Relaxed structures from a DFT study of V on Ta's site at the 1/2⟨111⟩ 71° mixed dislocation in Ta (Im-3m)

They can include metastable forms and reference structures, such as a clean host or a free molecule. Learned potentials proposed many of the starting structures, and made any amorphous part.

The defect in the dipole's cell (Ta413V), relaxed in PBEsol with the first 225 atoms held:
414
Lattice="30.8487 0 -0.4737 1.2608 27.9065 0.4453 0 0 8.5265" pbc="T T T"
Ta 18.21 3.347 -0.18
Ta 26.488 3.178 -0.105
Ta 22.396 5.496 -0.124
Ta 30.56 5.538 -0.113
Ta 26.447 7.771 -0.126
Ta 18.468 7.927 -0.065
Ta 14.782 10.532 0.032
Ta 14.874 15.332 0.028
Ta 7.152 10.682 0.148
Ta 10.999 13.112 0.087
Ta 3.541 8.005 0.234
Ta 10.897 8.396 0.165
Ta 4.018 3.467 0.433
Ta 8.194 5.916 0.442
Ta 8.321 1.388 0.553
Ta 16.731 1.161 0.71
Ta 12.544 3.618 0.685
Ta 20.988 3.244 0.791
Ta 25.112 5.465 0.83
Ta 16.938 5.655 0.817
Ta 29.119 7.811 0.797
Ta 29.246 3.231 0.864
Ta 21.11 7.844 0.857
Ta 17.312 10.373 0.935
Ta 13.34 8.198 1.018
Ta 13.573 13.009 0.996
Ta 13.613 17.757 0.997
Ta 9.647 20.142 1.04
Ta 13.698 22.417 1.038
Ta 9.606 24.735 1.019
Ta 5.402 26.893 0.951
Ta 6.077 8.172 1.098
Ta 9.707 10.812 1.052
Ta 9.69 15.467 1.05
Ta 13.751 26.983 1.077
Ta 2.459 5.63 1.303
Ta 2.677 1.157 1.415
Ta 6.875 3.611 1.431
Ta 11.108 1.388 1.567
Ta 19.551 1.027 1.691
Ta 15.388 3.482 1.689
Ta 11.217 5.923 1.664
Ta 23.741 3.183 1.763
Ta 27.831 5.48 1.782
Ta 19.676 5.563 1.765
Ta 23.771 7.785 1.788
Ta 19.88 10.25 1.843
Ta 15.867 8.04 1.885
Ta 8.526 8.387 1.937
Ta 16.119 12.861 1.906
Ta 16.213 17.662 1.913
Ta 8.203 26.988 1.936
Ta 12.26 10.707 1.957
Ta 8.401 13.1 2.016
Ta 12.291 15.434 1.957
Ta 8.356 17.796 2.011
Ta 12.322 20.127 1.968
Ta 16.417 22.349 1.992
Ta 8.263 22.433 1.974
Ta 12.353 24.729 1.994
Ta 4.626 10.489 2.079
Ta 16.543 26.885 2.065
Ta 0.925 7.888 2.187
Ta 1.184 3.33 2.306
Ta 5.258 5.752 2.266
Ta 5.515 1.293 2.397
Ta 9.711 3.66 2.478
Ta 13.907 1.295 2.568
Ta 26.488 3.178 2.737
Ta 18.21 3.347 2.662
Ta 22.396 5.496 2.718
Ta 30.56 5.538 2.73
Ta 14.147 5.773 2.69
Ta 26.447 7.771 2.716
Ta 18.468 7.927 2.778
Ta 14.782 10.532 2.874
Ta 10.998 13.112 2.929
Ta 14.874 15.332 2.871
Ta 10.988 17.809 2.925
Ta 14.983 20.069 2.899
Ta 10.982 22.448 2.926
Ta 6.848 24.683 2.892
Ta 10.978 27.022 2.926
Ta 10.897 8.396 3.007
Ta 7.152 10.682 2.99
Ta 15.106 24.668 2.965
Ta 3.541 8.005 3.076
Ta 4.018 3.467 3.275
Ta 8.194 5.916 3.284
Ta 8.321 1.388 3.396
Ta 12.544 3.618 3.527
Ta 16.731 1.161 3.552
Ta 20.988 3.244 3.633
Ta 29.119 7.81 3.639
Ta 29.246 3.231 3.706
Ta 25.112 5.465 3.672
Ta 16.938 5.655 3.659
Ta 21.11 7.844 3.699
Ta 17.312 10.373 3.777
Ta 13.573 13.009 3.838
Ta 13.613 17.757 3.839
Ta 5.402 26.893 3.793
Ta 6.078 8.172 3.94
Ta 13.341 8.199 3.86
Ta 9.707 10.812 3.894
Ta 9.69 15.466 3.893
Ta 9.647 20.142 3.882
Ta 13.698 22.417 3.88
Ta 9.606 24.735 3.861
Ta 13.751 26.983 3.919
Ta 2.459 5.63 4.145
Ta 2.677 1.157 4.257
Ta 6.875 3.611 4.273
Ta 11.108 1.388 4.409
Ta 19.551 1.027 4.533
Ta 15.388 3.482 4.531
Ta 11.216 5.923 4.506
Ta 23.74 3.183 4.605
Ta 27.831 5.48 4.624
Ta 19.676 5.563 4.607
Ta 23.771 7.785 4.63
Ta 15.867 8.04 4.727
Ta 19.88 10.25 4.685
Ta 16.119 12.861 4.748
Ta 8.527 8.387 4.779
Ta 12.26 10.707 4.799
Ta 12.291 15.434 4.799
Ta 16.213 17.662 4.755
Ta 12.322 20.127 4.81
Ta 16.417 22.349 4.834
Ta 8.263 22.433 4.816
Ta 12.353 24.729 4.836
Ta 8.203 26.988 4.778
Ta 4.626 10.489 4.921
Ta 8.401 13.1 4.858
Ta 8.356 17.796 4.853
Ta 16.543 26.885 4.907
Ta 0.925 7.888 5.029
Ta 1.184 3.33 5.148
Ta 5.258 5.752 5.108
Ta 5.515 1.293 5.239
Ta 9.711 3.66 5.32
Ta 13.907 1.295 5.41
Ta 18.21 3.347 5.504
Ta 14.147 5.773 5.532
Ta 26.488 3.178 5.58
Ta 22.396 5.496 5.561
Ta 30.56 5.538 5.572
Ta 26.447 7.771 5.558
Ta 18.468 7.927 5.62
Ta 14.782 10.532 5.716
Ta 14.874 15.332 5.713
Ta 14.984 20.069 5.741
Ta 6.848 24.683 5.734
Ta 10.897 8.396 5.849
Ta 7.152 10.682 5.833
Ta 10.999 13.113 5.771
Ta 10.988 17.809 5.767
Ta 10.982 22.448 5.768
Ta 15.106 24.668 5.807
Ta 10.978 27.022 5.768
Ta 3.541 8.005 5.918
Ta 4.018 3.467 6.117
Ta 8.194 5.916 6.127
Ta 8.321 1.388 6.238
Ta 16.731 1.161 6.394
Ta 12.544 3.618 6.369
Ta 20.988 3.244 6.476
Ta 29.246 3.231 6.548
Ta 25.112 5.465 6.514
Ta 16.938 5.655 6.501
Ta 21.11 7.843 6.541
Ta 29.119 7.811 6.482
Ta 17.312 10.373 6.619
Ta 5.402 26.893 6.635
Ta 13.341 8.198 6.702
Ta 9.707 10.812 6.736
Ta 13.573 13.009 6.68
Ta 9.69 15.467 6.735
Ta 13.613 17.757 6.681
Ta 9.647 20.142 6.724
Ta 13.698 22.417 6.722
Ta 9.606 24.735 6.703
Ta 6.077 8.172 6.782
Ta 13.751 26.983 6.761
Ta 2.459 5.63 6.987
Ta 2.677 1.157 7.099
Ta 6.875 3.611 7.115
Ta 11.108 1.388 7.251
Ta 11.217 5.923 7.347
Ta 19.551 1.027 7.376
Ta 23.741 3.183 7.447
Ta 15.388 3.482 7.373
Ta 19.676 5.563 7.45
Ta 27.831 5.48 7.467
Ta 23.771 7.785 7.473
Ta 19.88 10.25 7.527
Ta 15.867 8.04 7.57
Ta 8.527 8.387 7.621
Ta 12.26 10.707 7.641
Ta 16.119 12.861 7.591
Ta 12.291 15.434 7.642
Ta 16.213 17.662 7.598
Ta 8.203 26.988 7.62
Ta 8.401 13.1 7.7
Ta 8.356 17.796 7.695
Ta 12.322 20.127 7.653
Ta 16.417 22.349 7.676
Ta 8.263 22.433 7.659
Ta 12.353 24.729 7.678
Ta 16.543 26.885 7.75
Ta 4.626 10.49 7.763
Ta 0.925 7.888 7.871
Ta 1.184 3.33 7.99
Ta 5.258 5.752 7.95
Ta 5.515 1.293 8.081
Ta 9.712 3.66 8.162
Ta 13.907 1.295 8.252
Ta 14.147 5.772 8.374
Ta 10.988 17.809 8.61
Ta 14.983 20.069 8.584
Ta 10.982 22.448 8.611
Ta 6.848 24.683 8.577
Ta 15.106 24.668 8.65
Ta 10.978 27.022 8.611
Ta 22.345 0.927 -0.164
Ta 30.352 10.196 -0.192
Ta 30.262 14.945 -0.202
Ta 22.479 10.158 -0.083
Ta 26.4 12.45 -0.135
Ta 22.526 14.915 -0.078
Ta 30.688 1.017 -0.036
Ta 18.661 12.716 -0.026
Ta 19.153 22.255 0.101
Ta 3.279 12.802 0.207
Ta 23.545 24.296 0.23
Ta 19.361 26.751 0.204
Ta 27.843 21.941 0.439
Ta 27.772 26.512 0.358
Ta 25.238 19.536 0.743
Ta 25.117 0.888 0.828
Ta 25.103 10.106 0.832
Ta 28.999 12.507 0.766
Ta 25.097 14.813 0.825
Ta 28.942 17.226 0.762
Ta 21.219 12.585 0.886
Ta 17.436 15.202 0.941
Ta 21.326 17.39 0.889
Ta 17.629 19.983 0.984
Ta 5.53 22.374 1.025
Ta 1.214 24.437 0.951
Ta 5.828 12.971 1.111
Ta 5.734 17.722 1.103
Ta 1.66 19.913 1.136
Ta 21.939 22.142 1.07
Ta 17.881 24.565 1.095
Ta 2.086 10.319 1.183
Ta 1.959 15.119 1.176
Ta 22.186 26.618 1.188
Ta 26.379 24.237 1.268
Ta 30.57 26.611 1.358
Ta 30.82 22.152 1.479
Ta 27.735 10.118 1.745
Ta 27.689 14.811 1.74
Ta 31.461 17.428 1.672
Ta 27.89 0.921 1.82
Ta 23.801 12.485 1.8
Ta 23.845 17.221 1.804
Ta 27.579 19.504 1.789
Ta 19.979 15.058 1.852
Ta 20.239 19.873 1.883
Ta 4.056 24.581 1.922
Ta 4.305 20.027 2.036
Ta 0.728 12.637 2.147
Ta 4.512 15.281 2.08
Ta 24.861 21.988 2.086
Ta 20.7 24.432 2.069
Ta 24.988 26.521 2.186
Ta 29.207 24.286 2.321
Ta 30.264 14.945 2.643
Ta 30.004 19.741 2.648
Ta 22.345 0.928 2.678
Ta 30.352 10.195 2.651
Ta 26.4 12.447 2.706
Ta 26.393 17.1 2.705
Ta 30.689 1.018 2.806
Ta 22.48 10.158 2.759
Ta 18.661 12.716 2.816
Ta 22.523 14.913 2.763
Ta 18.788 17.543 2.825
Ta 22.775 19.725 2.762
Ta 2.563 26.754 2.813
Ta 2.782 22.281 2.921
Ta 19.154 22.254 2.943
Ta 3.28 12.801 3.049
Ta 7.09 15.408 2.988
Ta 3.152 17.599 3.041
Ta 6.97 20.102 2.956
Ta 19.362 26.751 3.047
Ta 23.548 24.292 3.071
Ta 27.773 26.515 3.201
Ta 27.887 21.982 3.309
Ta 29 12.505 3.609
Ta 28.94 17.226 3.607
Ta 25.227 19.52 3.597
Ta 25.117 0.887 3.671
Ta 25.104 10.105 3.674
Ta 21.219 12.586 3.728
Ta 25.094 14.805 3.67
Ta 21.325 17.39 3.733
Ta 17.436 15.202 3.783
Ta 17.634 19.984 3.827
Ta 1.22 24.442 3.792
Ta 5.737 17.721 3.945
Ta 21.938 22.141 3.912
Ta 5.532 22.375 3.866
Ta 17.882 24.565 3.937
Ta 2.086 10.319 4.025
Ta 5.829 12.97 3.953
Ta 1.964 15.115 4.02
Ta 1.696 19.911 3.983
Ta 22.189 26.616 4.031
Ta 26.382 24.24 4.111
Ta 30.573 26.613 4.202
Ta 30.829 22.159 4.321
Ta 31.463 17.427 4.514
Ta 27.735 10.118 4.588
Ta 23.801 12.484 4.642
Ta 27.692 14.809 4.582
Ta 23.846 17.222 4.648
Ta 27.891 0.921 4.662
Ta 19.98 15.059 4.695
Ta 27.585 19.504 4.685
Ta 20.254 19.875 4.73
Ta 4.058 24.583 4.764
Ta 4.514 15.28 4.923
Ta 4.315 20.026 4.88
Ta 24.861 21.984 4.93
Ta 20.701 24.432 4.911
Ta 0.728 12.638 4.989
Ta 24.991 26.518 5.03
Ta 29.204 24.279 5.166
Ta 22.345 0.928 5.52
Ta 30.352 10.196 5.493
Ta 26.401 12.448 5.549
Ta 30.26 14.953 5.488
Ta 30.013 19.747 5.494
Ta 30.689 1.017 5.648
Ta 22.48 10.158 5.601
Ta 22.525 14.916 5.605
Ta 26.391 17.097 5.553
Ta 22.823 19.732 5.615
Ta 18.662 12.717 5.658
Ta 18.792 17.545 5.667
Ta 2.564 26.754 5.656
Ta 7.09 15.408 5.831
Ta 6.972 20.103 5.799
Ta 2.781 22.283 5.763
Ta 19.155 22.253 5.784
Ta 3.28 12.801 5.891
Ta 3.151 17.598 5.884
Ta 23.549 24.293 5.912
Ta 19.361 26.751 5.889
Ta 27.774 26.512 6.042
Ta 27.879 21.923 6.179
Ta 25.117 0.886 6.513
Ta 25.104 10.106 6.516
Ta 29 12.508 6.451
Ta 25.094 14.804 6.515
Ta 28.927 17.257 6.462
Ta 25.325 19.542 6.476
Ta 21.22 12.586 6.57
Ta 17.437 15.202 6.626
Ta 21.333 17.398 6.573
Ta 1.215 24.441 6.634
Ta 17.631 19.984 6.668
Ta 5.531 22.375 6.709
Ta 5.828 12.97 6.796
Ta 5.735 17.721 6.788
Ta 1.694 19.91 6.833
Ta 21.94 22.14 6.752
Ta 17.883 24.565 6.779
Ta 2.086 10.319 6.867
Ta 1.96 15.116 6.86
Ta 22.187 26.618 6.872
Ta 26.382 24.231 6.951
Ta 30.569 26.611 7.043
Ta 30.825 22.156 7.166
Ta 27.735 10.118 7.43
Ta 27.689 14.817 7.425
Ta 31.456 17.433 7.357
Ta 27.89 0.92 7.504
Ta 23.8 12.484 7.486
Ta 19.981 15.059 7.536
Ta 23.854 17.228 7.489
V 27.597 19.459 7.501
Ta 20.242 19.876 7.565
Ta 4.055 24.582 7.606
Ta 4.311 20.027 7.724
Ta 0.728 12.638 7.83
Ta 4.511 15.281 7.765
Ta 24.832 22 7.768
Ta 20.701 24.433 7.754
Ta 24.989 26.518 7.87
Ta 29.198 24.276 8.006
Ta 29.917 19.752 8.301
Ta 26.409 17.132 8.38
Ta 22.781 19.726 8.442
Ta 18.789 17.544 8.509
Ta 2.562 26.753 8.498
Ta 6.97 20.103 8.642
Ta 2.776 22.278 8.609
Ta 7.089 15.408 8.673
Ta 3.145 17.604 8.728

The defect in the dipole's cell (Ta413V), relaxed in PBEsol with the first 225 atoms held:
414
Lattice="30.8487 0 -0.4737 1.2608 27.9065 0.4453 0 0 8.5265" pbc="T T T"
Ta 30.353 10.195 -0.191
Ta 22.396 5.496 -0.124
Ta 30.56 5.538 -0.113
Ta 26.447 7.771 -0.126
Ta 18.468 7.927 -0.065
Ta 22.48 10.155 -0.084
Ta 14.782 10.532 0.032
Ta 14.874 15.332 0.028
Ta 7.152 10.682 0.148
Ta 10.999 13.112 0.087
Ta 7.092 15.407 0.147
Ta 3.541 8.005 0.234
Ta 10.897 8.396 0.165
Ta 3.28 12.8 0.208
Ta 4.018 3.467 0.433
Ta 8.194 5.916 0.442
Ta 8.321 1.388 0.553
Ta 12.544 3.618 0.685
Ta 25.112 5.465 0.83
Ta 16.938 5.655 0.817
Ta 29.119 7.811 0.797
Ta 25.105 10.104 0.831
Ta 21.11 7.844 0.857
Ta 17.312 10.373 0.935
Ta 13.34 8.198 1.018
Ta 13.573 13.009 0.996
Ta 13.613 17.757 0.997
Ta 9.647 20.142 1.04
Ta 5.534 22.376 1.026
Ta 9.606 24.735 1.019
Ta 5.402 26.893 0.951
Ta 6.077 8.172 1.098
Ta 9.707 10.812 1.052
Ta 5.829 12.969 1.112
Ta 9.69 15.467 1.05
Ta 5.74 17.719 1.105
Ta 13.751 26.983 1.077
Ta 2.086 10.318 1.183
Ta 2.459 5.63 1.303
Ta 2.677 1.157 1.415
Ta 6.875 3.611 1.431
Ta 11.108 1.388 1.567
Ta 15.388 3.482 1.689
Ta 11.217 5.923 1.664
Ta 27.736 10.117 1.745
Ta 27.831 5.48 1.782
Ta 19.676 5.563 1.765
Ta 23.771 7.785 1.788
Ta 19.88 10.25 1.843
Ta 15.867 8.04 1.885
Ta 8.526 8.387 1.937
Ta 16.119 12.861 1.906
Ta 8.203 26.988 1.936
Ta 12.26 10.707 1.957
Ta 8.401 13.1 2.016
Ta 12.291 15.434 1.957
Ta 8.356 17.796 2.011
Ta 12.322 20.127 1.968
Ta 8.263 22.433 1.974
Ta 12.353 24.729 1.994
Ta 4.626 10.489 2.079
Ta 0.728 12.636 2.148
Ta 4.515 15.278 2.082
Ta 0.925 7.888 2.187
Ta 1.184 3.33 2.306
Ta 5.258 5.752 2.266
Ta 5.515 1.293 2.397
Ta 9.711 3.66 2.478
Ta 13.907 1.295 2.568
Ta 22.396 5.496 2.718
Ta 30.56 5.538 2.73
Ta 14.147 5.773 2.69
Ta 26.447 7.771 2.716
Ta 30.353 10.195 2.651
Ta 18.468 7.927 2.778
Ta 22.48 10.155 2.758
Ta 14.782 10.532 2.874
Ta 10.998 13.112 2.929
Ta 14.874 15.332 2.871
Ta 10.988 17.809 2.925
Ta 10.982 22.448 2.926
Ta 6.848 24.683 2.892
Ta 10.978 27.022 2.926
Ta 10.897 8.396 3.007
Ta 7.152 10.682 2.99
Ta 7.092 15.407 2.989
Ta 6.974 20.103 2.959
Ta 3.541 8.005 3.076
Ta 3.28 12.8 3.051
Ta 4.018 3.467 3.275
Ta 8.194 5.916 3.284
Ta 8.321 1.388 3.396
Ta 12.544 3.618 3.527
Ta 29.119 7.81 3.639
Ta 25.112 5.465 3.672
Ta 16.938 5.655 3.659
Ta 21.11 7.844 3.699
Ta 25.105 10.104 3.673
Ta 17.312 10.373 3.777
Ta 13.573 13.009 3.838
Ta 13.613 17.757 3.839
Ta 5.402 26.893 3.793
Ta 6.078 8.172 3.94
Ta 13.341 8.199 3.86
Ta 9.707 10.812 3.894
Ta 9.69 15.466 3.893
Ta 5.74 17.719 3.947
Ta 9.647 20.142 3.882
Ta 5.534 22.376 3.869
Ta 9.606 24.735 3.861
Ta 13.751 26.983 3.919
Ta 2.086 10.318 4.026
Ta 5.829 12.969 3.954
Ta 2.459 5.63 4.145
Ta 2.677 1.157 4.257
Ta 6.875 3.611 4.273
Ta 11.108 1.388 4.409
Ta 15.388 3.482 4.531
Ta 11.216 5.923 4.506
Ta 27.831 5.48 4.624
Ta 19.676 5.563 4.607
Ta 23.771 7.785 4.63
Ta 27.736 10.117 4.587
Ta 15.867 8.04 4.727
Ta 19.88 10.25 4.685
Ta 16.119 12.861 4.748
Ta 8.527 8.387 4.779
Ta 12.26 10.707 4.799
Ta 12.291 15.434 4.799
Ta 12.322 20.127 4.81
Ta 8.263 22.433 4.816
Ta 12.353 24.729 4.836
Ta 8.203 26.988 4.778
Ta 4.626 10.489 4.921
Ta 8.401 13.1 4.858
Ta 4.515 15.278 4.924
Ta 8.356 17.796 4.853
Ta 0.925 7.888 5.029
Ta 0.728 12.636 4.99
Ta 1.184 3.33 5.148
Ta 5.258 5.752 5.108
Ta 5.515 1.293 5.239
Ta 9.711 3.66 5.32
Ta 13.907 1.295 5.41
Ta 14.147 5.773 5.532
Ta 30.353 10.195 5.493
Ta 22.396 5.496 5.561
Ta 30.56 5.538 5.572
Ta 26.447 7.771 5.558
Ta 18.468 7.927 5.62
Ta 22.48 10.155 5.601
Ta 14.782 10.532 5.716
Ta 14.874 15.332 5.713
Ta 6.848 24.683 5.734
Ta 10.897 8.396 5.849
Ta 7.152 10.682 5.833
Ta 10.999 13.113 5.771
Ta 7.092 15.407 5.831
Ta 10.988 17.809 5.767
Ta 6.974 20.103 5.801
Ta 10.982 22.448 5.768
Ta 10.978 27.022 5.768
Ta 3.541 8.005 5.918
Ta 3.28 12.8 5.893
Ta 4.018 3.467 6.117
Ta 8.194 5.916 6.127
Ta 8.321 1.388 6.238
Ta 12.544 3.618 6.369
Ta 25.112 5.465 6.514
Ta 16.938 5.655 6.501
Ta 21.11 7.843 6.541
Ta 29.119 7.811 6.482
Ta 25.105 10.104 6.515
Ta 17.312 10.373 6.619
Ta 5.402 26.893 6.635
Ta 13.341 8.198 6.702
Ta 9.707 10.812 6.736
Ta 13.573 13.009 6.68
Ta 9.69 15.467 6.735
Ta 13.613 17.757 6.681
Ta 9.647 20.142 6.724
Ta 5.534 22.376 6.711
Ta 9.606 24.735 6.703
Ta 6.077 8.172 6.782
Ta 5.829 12.969 6.796
Ta 5.74 17.719 6.789
Ta 13.751 26.983 6.761
Ta 2.086 10.318 6.868
Ta 2.459 5.63 6.987
Ta 2.677 1.157 7.099
Ta 6.875 3.611 7.115
Ta 11.108 1.388 7.251
Ta 11.217 5.923 7.347
Ta 15.388 3.482 7.373
Ta 19.676 5.563 7.45
Ta 27.736 10.117 7.43
Ta 27.831 5.48 7.467
Ta 23.771 7.785 7.473
Ta 19.88 10.25 7.527
Ta 15.867 8.04 7.57
Ta 8.527 8.387 7.621
Ta 12.26 10.707 7.641
Ta 16.119 12.861 7.591
Ta 12.291 15.434 7.642
Ta 8.203 26.988 7.62
Ta 8.401 13.1 7.7
Ta 8.356 17.796 7.695
Ta 12.322 20.127 7.653
Ta 8.263 22.433 7.659
Ta 12.353 24.729 7.678
Ta 4.626 10.49 7.763
Ta 0.728 12.636 7.832
Ta 4.515 15.278 7.767
Ta 0.925 7.888 7.871
Ta 1.184 3.33 7.99
Ta 5.258 5.752 7.95
Ta 5.515 1.293 8.081
Ta 9.712 3.66 8.162
Ta 13.907 1.295 8.252
Ta 14.147 5.772 8.374
Ta 10.988 17.809 8.61
Ta 6.974 20.103 8.643
Ta 10.982 22.448 8.611
Ta 6.848 24.683 8.577
Ta 10.978 27.022 8.611
Ta 22.342 0.923 -0.164
Ta 18.211 3.346 -0.18
Ta 30.26 14.942 -0.196
Ta 26.487 3.175 -0.105
Ta 26.4 12.453 -0.135
Ta 22.525 14.913 -0.084
Ta 30.688 1.018 -0.036
Ta 18.662 12.713 -0.027
Ta 19.156 22.255 0.097
Ta 23.574 24.253 0.209
Ta 19.366 26.747 0.201
Ta 27.768 26.516 0.359
Ta 27.871 21.988 0.464
Ta 16.733 1.16 0.709
Ta 25.206 19.58 0.744
Ta 25.115 0.886 0.828
Ta 20.988 3.242 0.79
Ta 28.998 12.507 0.769
Ta 25.093 14.817 0.829
Ta 28.939 17.228 0.769
Ta 29.245 3.229 0.864
Ta 21.221 12.583 0.884
Ta 17.434 15.198 0.939
Ta 21.316 17.381 0.882
Ta 17.625 19.984 0.977
Ta 13.698 22.416 1.038
Ta 1.223 24.443 0.955
Ta 21.944 22.137 1.069
Ta 17.886 24.564 1.093
Ta 1.963 15.113 1.18
Ta 1.706 19.907 1.155
Ta 22.194 26.603 1.181
Ta 26.382 24.248 1.274
Ta 30.573 26.615 1.36
Ta 30.83 22.159 1.489
Ta 19.554 1.023 1.689
Ta 27.687 14.819 1.744
Ta 31.466 17.423 1.68
Ta 27.89 0.923 1.821
Ta 23.74 3.182 1.762
Ta 23.803 12.485 1.798
Ta 19.978 15.05 1.849
Ta 23.839 17.231 1.795
Ta 27.565 19.527 1.824
Ta 16.214 17.661 1.913
Ta 20.224 19.868 1.87
Ta 4.058 24.583 1.924
Ta 4.32 20.026 2.044
Ta 16.419 22.349 1.991
Ta 24.857 22.009 2.062
Ta 20.705 24.429 2.066
Ta 16.544 26.884 2.065
Ta 24.986 26.52 2.186
Ta 29.214 24.297 2.323
Ta 30.26 14.943 2.646
Ta 22.344 0.928 2.677
Ta 26.487 3.177 2.737
Ta 18.211 3.346 2.662
Ta 26.4 12.452 2.708
Ta 26.383 17.12 2.716
Ta 22.753 19.717 2.73
Ta 30.015 19.739 2.663
Ta 30.69 1.019 2.807
Ta 18.662 12.713 2.816
Ta 22.524 14.91 2.757
Ta 18.781 17.536 2.819
Ta 2.566 26.756 2.815
Ta 14.984 20.068 2.899
Ta 2.784 22.283 2.927
Ta 19.159 22.256 2.941
Ta 3.157 17.595 3.048
Ta 15.107 24.668 2.965
Ta 19.364 26.749 3.043
Ta 23.552 24.291 3.065
Ta 27.771 26.522 3.205
Ta 27.89 21.997 3.31
Ta 16.732 1.161 3.551
Ta 20.988 3.243 3.633
Ta 28.998 12.508 3.611
Ta 28.938 17.229 3.611
Ta 25.193 19.557 3.604
Ta 25.116 0.89 3.672
Ta 29.245 3.229 3.707
Ta 21.221 12.581 3.726
Ta 25.093 14.816 3.673
Ta 21.315 17.38 3.725
Ta 17.434 15.198 3.782
Ta 17.625 19.983 3.819
Ta 1.224 24.445 3.796
Ta 21.953 22.135 3.912
Ta 13.698 22.416 3.88
Ta 17.885 24.564 3.936
Ta 1.962 15.114 4.022
Ta 1.703 19.908 3.998
Ta 22.189 26.615 4.025
Ta 26.38 24.25 4.121
Ta 30.573 26.617 4.204
Ta 30.83 22.159 4.33
Ta 19.551 1.026 4.531
Ta 31.466 17.423 4.522
Ta 23.741 3.182 4.605
Ta 23.803 12.485 4.641
Ta 27.686 14.82 4.587
Ta 23.838 17.223 4.638
Ta 27.887 0.92 4.663
Ta 19.977 15.049 4.691
Ta 27.562 19.524 4.666
Ta 20.223 19.87 4.713
Ta 16.214 17.661 4.755
Ta 16.42 22.348 4.833
Ta 4.058 24.583 4.767
Ta 4.319 20.026 4.886
Ta 20.708 24.427 4.909
Ta 16.544 26.884 4.907
Ta 24.865 22.018 4.974
Ta 24.987 26.521 5.029
Ta 29.211 24.295 5.166
Ta 22.344 0.925 5.519
Ta 18.21 3.346 5.504
Ta 30.26 14.942 5.488
Ta 30.013 19.741 5.504
Ta 30.688 1.018 5.649
Ta 26.488 3.176 5.58
Ta 26.401 12.452 5.55
Ta 22.524 14.912 5.6
Ta 26.379 17.131 5.561
Ta 22.747 19.703 5.572
Ta 18.662 12.713 5.658
Ta 18.782 17.537 5.662
Ta 14.984 20.068 5.741
Ta 2.564 26.755 5.657
Ta 2.784 22.284 5.77
Ta 19.162 22.256 5.783
Ta 15.107 24.667 5.807
Ta 3.157 17.595 5.89
Ta 23.544 24.296 5.912
Ta 19.365 26.748 5.886
Ta 27.762 26.508 6.05
Ta 27.88 21.988 6.152
Ta 16.732 1.16 6.394
Ta 25.116 0.884 6.513
Ta 20.988 3.242 6.475
Ta 29.245 3.229 6.549
Ta 28.998 12.508 6.453
Ta 25.094 14.817 6.515
Ta 28.939 17.224 6.45
Ta 25.194 19.61 6.471
Ta 21.222 12.582 6.569
Ta 17.434 15.199 6.624
Ta 21.315 17.379 6.569
Ta 1.22 24.443 6.64
Ta 17.627 19.984 6.662
Ta 13.698 22.416 6.722
Ta 1.704 19.908 6.839
Ta 21.972 22.131 6.753
Ta 17.885 24.563 6.777
Ta 1.962 15.114 6.865
Ta 22.189 26.611 6.871
Ta 26.339 24.205 6.969
Ta 30.57 26.613 7.045
Ta 30.829 22.157 7.173
Ta 19.552 1.023 7.375
Ta 23.74 3.181 7.447
Ta 27.687 14.82 7.428
Ta 31.467 17.423 7.364
Ta 27.888 0.919 7.504
Ta 23.803 12.485 7.483
Ta 19.978 15.05 7.534
Ta 23.84 17.238 7.481
Ta 27.583 19.51 7.501
Ta 16.214 17.661 7.597
Ta 20.226 19.869 7.555
Ta 4.058 24.583 7.609
Ta 4.318 20.025 7.728
Ta 16.419 22.348 7.675
Ta 20.709 24.422 7.749
Ta 16.544 26.884 7.749
V 24.833 22.033 7.789
Ta 24.987 26.513 7.871
Ta 29.207 24.289 8.009
Ta 26.383 17.124 8.398
Ta 22.756 19.727 8.42
Ta 30.02 19.74 8.35
Ta 18.783 17.537 8.504
Ta 2.565 26.755 8.5
Ta 14.985 20.068 8.583
Ta 2.784 22.283 8.612
Ta 15.107 24.667 8.649
Ta 3.158 17.594 8.732
